DFT results

At the r2SCAN on HSE06 geometries level, Pt on Si's site next to Se on Si's site in diamond cubic Si (Fd-3m) (charge +1, spin 1/2, about C1 symmetry) (remark: sensitive to the k-mesh) shows a combined contribution of all platinum atoms to the net spin magnetisation of 0.22 electrons, a combined contribution of all selenium atoms to the net spin magnetisation of 0.01 electrons and a combined contribution of all silicon atoms to the net spin magnetisation of 0.76 electrons.